Calculated properties

Mg₇O₂Sn₃ (Cmmm), (010) surface by r2SCAN meta-GGA -> γ_surf 0.44 J m-2
Ge₂Na₂S₆Zn (Cc) by r2SCAN meta-GGA -> mass density 2.91 g/cc, decomposition energy (negative if stable) -3 meV/atom, cohesive energy per atom 3.50 eV/atom [measured: density 2.988 g/cm³ (monoclinic, calculated from X-ray cell)]
GeLu₃Se₂ (Immm) by r2SCAN+rVV10 -> V/N 22.5 Å³ per atom
ZrNb2 (I4/mmm), (001) surface by r2SCAN meta-GGA -> γ_surf 1.75 J m-2
As₂KPZn₄ (P4/mmm) by r2SCAN meta-GGA -> computed E_gap 0.22 eV
CIr₈La₈O₂₄ (Pm), spin polarization neglected by r2SCAN meta-GGA -> E_f -2.12 eV/atom
U2Ru6B (Fm-3m) by r2SCAN meta-GGA -> shear modulus G 101 GPa, E 267 GPa
lithium indium tungstate (C2/c) by r2SCAN meta-GGA -> high-frequency dielectric constant ε_∞ (r2SCAN) 4.37
BeSb₂Si (I-42d), (100) surface by r2SCAN+rVV10 -> γ_surf 0.95 J m-2
F₅₆I₇PXe₈ (I4) by r2SCAN+rVV10 -> E_f -1.51 eV/atom
Bi₁₂In₃MnO₂₈ (P1) by r2SCAN meta-GGA -> computed E_gap 0.39 eV
distrontium cerate (Pbam) by r2SCAN meta-GGA -> mass density 5.51 g/cc, decomposition energy (negative if stable) -36 meV/atom, cohesive energy per atom 6.04 eV/atom